DFT results

## free pair of neutral fluorine and potassium atoms, lowest electronic state found, relative to the separate atoms
scalar-relativistic CCSD(T) results
remark: not checked against measurements
potential energy of interaction with the atoms 1.5 Å apart: 0.696 eV
potential energy of interaction with the atoms 1.6 Å apart: -1.483 eV
potential energy of interaction with the atoms 1.8 Å apart: -3.918 eV

## bare NiSi(010), in the setting Pnma, whose b is the shortest axis, F atom (in F3Si; bonded to Si; one of 3 alike) of reacted SiF4 (split into F3Si (on Si) and F (on Si)), coverage 0.89 per nm²
PBEsol ΔSCF on r2SCAN+rVV10 geometries results
remark: its lab check passed, but had no case like this; the thin slab distorts; the surface is metastable, as it has a lower form; other products may be lower
Fermi-referenced F 1s XPS binding energy calibrated to a single measured peak: 685.98 eV

## bare W(110), reaction HfCp(NMe2)3 → C11H22HfN3* + H* (by C-H scission; HfCp(NMe2)3 = (cyclopentadienyl)tris(dimethylamido)hafnium) at a full inhibitor layer of HCOOH (bound by HCOOH → CHO2* + ½ H2; 7.4 per nm²), less one molecule per cell,, 1.48 nm² cell
rev-vdW-DF2//r2SCAN+rVV10 results
remark: not checked against measurements; a product has no bond to the surface, and might desorb
reaction energy before product desorption, relative to the separated reactants: 0.00 eV

## amorphous In-Ga-Zn oxide (In:Ga:Zn = 3:2:1), O atom (bonded to 1 In, 1 Ga and 2 Zn at 1.94 to 2.17 Å), defect-free, quenched sample 1
r2SCAN meta-GGA results
remark: such values missed their lab check; a learned potential made the glass; the sign means little, as η is near 1
¹⁷O quadrupolar coupling constant C_Q: 3.50 MHz
EFG asymmetry parameter η: 0.97

## 4H-SiC [P63mc], W on Si's site, on the quasi-cubic site of Si, net spin 0 μB at charge +2 and 1 μB at charge +1
r2SCAN meta-GGA results
remark: such values missed their lab check
Franck–Condon shift d_FC in charge state +2, from the geometry of charge state +1: 0.31 eV
Huang–Rhys factor S for relaxation in charge state +2 from the geometry of charge state +1: 4.1
energy of the effective phonon mode at charge +2, 1D configuration coordinate for the +2/+1 transition: 66 meV
Franck–Condon shift d_FC in charge state +1, from the geometry of charge state +2: 0.30 eV
Huang–Rhys factor S for relaxation in charge state +1 from the geometry of charge state +2: 4.1
energy of the effective phonon mode at charge +1, 1D configuration coordinate for the +2/+1 transition: 65 meV

## free pair of neutral germanium and tantalum atoms, lowest electronic state found, spin-unrestricted
scalar-relativistic r2SCAN results
number of unpaired electrons (n_α − n_β) at r = 0.8 Å: 1
number of unpaired electrons (n_α − n_β) at r = 0.9 Å: 1
number of unpaired electrons (n_α − n_β) at r = 1 Å: 3
number of unpaired electrons (n_α − n_β) at r = 1.1 Å: 3
number of unpaired electrons (n_α − n_β) at r = 1.2 Å: 3
number of unpaired electrons (n_α − n_β) at r = 1.3 Å: 3

## gas-phase dissociation Ir(CO)(CNMe)⁻ → Ir(CNMe)⁻ + CO, CNMe: methyl isocyanide
ωB97M-V//ωB97X-D3(BJ) results
remark: not checked against measurements; unsure, as CCSD(T) disagrees; includes a large, rough spin-orbit shift
energy change on dissociation at 0 K: 2.75 eV

## 2H-WSe2, H at an interstitial site paired with a W vacancy defect, 2H polytype, at the measured lattice, charge -1, C2v symmetry, local vibrational mode: the 2nd highest of 3
r2SCAN meta-GGA results
remark: the ground state's spin is unsure; may depend on the cell's size and k-points
kinetic energy distribution (KED) fraction for the H atom in the defect: 0.99
angle between the c axis and the displacement of the defect H atom: 90 deg

## thiophene adsorbed on diamond(100)-(2×1), with one H on each dimer atom, coverage 0.99 per nm², intact
rev-vdW-DF2//r2SCAN+rVV10 results
remark: not checked against measurements
E_ad (negative values indicate attraction to the surface): -0.32 eV

## the gas-phase protolysis SiH2I2 + HI → SiHI3 + H2
ωB97X-D3(BJ) results
molar reaction entropy Δ_rS at T = 298 K and p = 1 bar: -32.2 J/(mol K)
ΔZPVE from reactants to products: -6.8 kJ mol⁻¹

## a-In–Ga–Zn–O with cation ratio In:Ga:Zn = 5:1:3, Zn atom (bonded to 4 O; 3.69 Å from the defect) at interstitial H (charge +1; as a hydroxyl; nearest metals In at 2.5 Å, In at 2.6 Å, In at 2.7 Å, In at 2.7 Å and In at 3.0 Å)
HSE06 on r2SCAN geometries results
remark: such values missed their lab check; a learned potential made the glass
nuclear quadrupole coupling constant C_Q of ⁶⁷Zn: -16.3 MHz

## NH2/NH-terminated amorphous Si3N4 (4.3 NH2/nm², 4.3 NH/nm²), (1-ethyl-1,4-cyclohexadiene)(ethylbenzene)ruthenium adsorbed on a full inhibitor layer of acetic acid (bound by AcOH + NH2* → C2H3O2* + NH3; 4.3 per nm²), 1.16 nm² cell, gas at 10 Pa
transition-state theory on optB88-vdW//r2SCAN+rVV10 results
remark: not checked against measurements; crowded by its periodic images; one patch of a glass that a learned potential made; the slab has a lower form; with estimated vibrations
lg θ_eq for molecular adsorption at 250 °C, with no reactions considered: -4.0

## α-cristobalite SiO2(101) at a single-silanol coverage of 4.9 groups/nm², etch step (*O)3Si(CH3) + HF(g) → (*O)3SiF + CH4(g) (HF replacing CH3), 1.63 nm² cell
r2SCAN+rVV10 results
remark: this method missed its lab check on barriers
E_act (adsorbed reactants → TS): 2.10 eV
transition-state energy relative to the separated reactants: 1.47 eV
reverse barrier from the adsorbed products: 2.96 eV

## wurtzite AlN alloyed with Ca and Si at 16.7% and 16.7% of the cation sites, respectively, (0001) film at -2% biaxial strain, one quasi-random Al32Ca8Si8N48 cell, single domain
DFT-LDA results
remark: not checked against measurements
e31: -0.75 C m⁻²
e15: -0.56 C m⁻²
effective thin-film piezoelectric coefficient e31,f: -1.08 C m⁻²

## dimerized silicon (100)-(2×1) whose dimers each carry one hydrogen atom and one OH group, the latter always on the same side of the row, reaction O-H* + BCl3 → O-BCl2* + HCl (first ligand exchange), 1.18 nm² cell
r2SCAN+rVV10 results
final length of the B-O bond formed in the reaction: 1.32 Å

## tetragonal CuAl2 intermetallic [I4/mcm], free-standing (100) nanofilm (thickness 1.7 nm), 17 atomic layers, both faces Al-terminated and cut 1.09 Å above the next Al layer, 300 K, current along [010]
RPBE on rescaled r2SCAN geometries results
remark: not checked against measurements
width-normalized ballistic conductance at ΔE_F = -0.2 eV: 17.4 G₀/nm
width-normalized ballistic conductance at ΔE_F = -0.1 eV: 17.1 G₀/nm
width-normalized ballistic conductance at ΔE_F = +0.1 eV: 19.1 G₀/nm
width-normalized ballistic conductance at ΔE_F = +0.2 eV: 19.3 G₀/nm

## wz-Al0.83Sc0.17N with a cation-site Ga concentration of 16.7%, stress-free, one quasi-random Al32Sc8Ga8N48 cell, uniform polarization reversal through the layered hexagonal structure
r2SCAN+rVV10 results
transition-state cell volume normalised by the number of cation sites: 21.00 Å3
transition-state c/a ratio: 1.275
theoretical E_g (at the transition state): 2.7 eV

## InGaZnO4 (amorphous, low density, 5.53 g/cm³), O atom (bonded to 2 In and 1 Ga; 3.50 Å from the defect) at interstitial H (charge +1; as a hydroxyl; nearest metals Ga at 2.4 Å, Ga at 2.6 Å, Zn at 2.6 Å, Zn at 2.9 Å and Ga at 3.0 Å)
HSE06 on r2SCAN geometries results
remark: such values missed their lab check; a learned potential made the glass
¹⁷O quadrupolar coupling constant C_Q: 5.83 MHz

## gaseous AsH2(OtBu), name: (tert-butoxy)arsine
CCSD(T)//ωB97X-D3(BJ) results
remark: not checked against measurements; the ion is at best metastable
ionization energy (adiabatic): 8.76 eV
EA (adiabatic): -0.29 eV
anion VDE: 1.09 eV

## gas-phase reaction MoOBr4 → MoOBr3 + Br
a collision-limit estimate on r2SCAN-D4//PBE0-D3(BJ) with Lindemann falloff results
remark: not checked against measurements
upper bound on the rate constant as log10(k/s⁻¹), 300 °C, 100 Pa N2: 0.7

## amorphous oxide of In and Ga in the atomic ratio 1:1, O atom (bonded to 2 In and 1 Ga; 3.16 Å from the defect) at interstitial H (charge -1; as H on metal; nearest metals In at 1.8 Å, Ga at 2.7 Å, In at 2.8 Å, Ga at 2.9 Å and Ga at 3.1 Å)
HSE06 on r2SCAN geometries results
remark: such values missed their lab check; a learned potential made the glass; usually not the lowest form at this charge
¹⁷O quadrupolar coupling constant C_Q: 5.46 MHz

## gas-phase metathesis of InF3 with SiH3N(CH3)2 to form In(N(CH3)2)F2 and SiH3F
ωB97M-V//ωB97X-D3(BJ) results
remark: not checked against measurements
Δ_rH(298 K): -49.2 kJ mol⁻¹
ΔG_rxn (100 °C, 1 bar): -48.9 kJ mol⁻¹
ΔG_rxn (200 °C, 1 bar): -48.0 kJ mol⁻¹
ΔG_rxn (300 °C, 1 bar): -47.0 kJ mol⁻¹
ΔG_rxn (400 °C, 1 bar): -45.8 kJ mol⁻¹

## amorphous oxide of Ga and Zn in the atomic ratio 1:1, Zn atom (bonded to 4 O; 2.49 Å from the defect) at an O vacancy holding one H (charge +1; as H on metal; the missing O was bonded to 2 Ga and 1 Zn; nearest metals Zn at 1.9 Å, Ga at 2.1 Å, Ga at 2.2 Å, Ga at 3.2 Å and Zn at 3.2 Å)
HSE06 on r2SCAN geometries results
remark: such values missed their lab check; a learned potential made the glass
nuclear quadrupole coupling constant C_Q of ⁶⁷Zn: 22.3 MHz

## Cu [Fm-3m], V on Cu's site at the intrinsic stacking fault on (111)
r2SCAN meta-GGA results
Bader charge on V at the site closest to the fault plane: 1.01 e
nearest-neighbour distance of V at the site closest to the fault plane: 2.559 Å
vanadium Bader net charge away from the fault (bulk-like site): 1.02 e
shortest bond length of V in the bulk-like region away from the fault: 2.557 Å
relaxation volume far from the fault: 3.9 Å3

## a-In–Ga–Zn–O with cation ratio In:Ga:Zn = 1:2:1, O atom (bonded to 2 In and 1 Ga; 3.67 Å from the defect) at an O vacancy (charge +2; the missing O was bonded to 1 In and 2 Ga; nearest metals Ga at 2.1 Å, In at 2.4 Å, Ga at 2.5 Å, Ga at 3.2 Å and Ga at 3.4 Å)
HSE06 on r2SCAN geometries results
remark: such values missed their lab check; a learned potential made the glass
¹⁷O quadrupolar coupling constant C_Q: 3.94 MHz

## CH3C(O)2CHC(CH2)O* → CH3C(O)2CHC(CH)O* + H* on Ru(10-11)
RPBE//rev-vdW-DF2 results
remark: not checked against measurements
ΔE of reaction with adsorbates at infinite separation: 0.32 eV

## loss of one H atom from adsorbed MoH2 to the surface, forming MoH* and H*, on Si-terminated MoSi2(112) in the tetragonal phase
harmonic transition-state theory on RPBE//rev-vdW-DF2 results
remark: the barrier may be too low, as DFT didn't follow the whole path
200 °C forward rate constant, log10(k/s⁻¹): 6.3
300 °C forward rate constant, log10(k/s⁻¹): 7.5
400 °C forward rate constant, log10(k/s⁻¹): 8.4
log10 k_b (s⁻¹ per site, unit coverages) at 300 °C: 6.4

## m-HfO2, Pd-on-Hf substitution, net spin 1 μB at charge -3 and 0 μB at charge -4
r2SCAN meta-GGA results
remark: it has rearranged away from the named sites; a lower electronic state was found; one vibration describes it poorly; such values missed their lab check
Huang–Rhys factor S for relaxation in charge state -3 from the geometry of charge state -4: 76
energy of the effective phonon mode at charge -3, 1D configuration coordinate for the -3/-4 transition: 21 meV
Huang–Rhys factor S for relaxation in charge state -4 from the geometry of charge state -3: 64
energy of the effective phonon mode at charge -4, 1D configuration coordinate for the -3/-4 transition: 22 meV

## a-Ta2O5 slab with 4.7 surface OH per nm², reaction O-[C3H9Si]* + MoO2Cl2 → O-MoOCl2(O[C3H9Si])* at a full inhibitor layer of (dimethylamino)trimethylsilane (bound by SiMe3(NMe2) + H* → SiC3H9* + C2H7N; 3.9 per nm²), less one molecule per cell,, 1.27 nm² cell
HSE06-D3(BJ)//r2SCAN+rVV10 results
remark: not checked against measurements; one patch of a glass that a learned potential made; the slab has a lower form
transition-state energy relative to the separated reactants: 1.21 eV
surface reaction barrier starting from the adsorbed state: 2.11 eV
reaction energy before product desorption, relative to the separated reactants: -0.48 eV

## gaseous In(OH)2, name: dihydroxoindium
ωB97M-V//ωB97X-D3(BJ) results
cation relaxation energy (E_relaxed − E_neutral geometry): -0.95 eV
energy of the optimised anion relative to the vertically formed anion: -0.47 eV

## gaseous MoO2(OMe)2
PBE0-D3(BJ) results
smallest Mo-O interatomic distance, central atom to ligand: 1.680 Å
longest Mo–O distance from central atom to ligand: 1.855 Å
IAO net atomic charge on the central molybdenum atom: 1.82 e
net Bader charge on the Mo center: 2.71 e

## free pair of neutral chromium and gold atoms, lowest electronic state found, relative to the separate atoms
scalar-relativistic LDA results
remark: not checked against measurements
potential energy of interaction with the atoms 0.7 Å apart: 730.6 eV
potential energy of interaction with the atoms 0.8 Å apart: 420.6 eV
potential energy of interaction with the atoms 0.9 Å apart: 251.3 eV
potential energy of interaction with the atoms 1 Å apart: 154.0 eV
potential energy of interaction with the atoms 1.1 Å apart: 95.84 eV
potential energy of interaction with the atoms 1.2 Å apart: 60.54 eV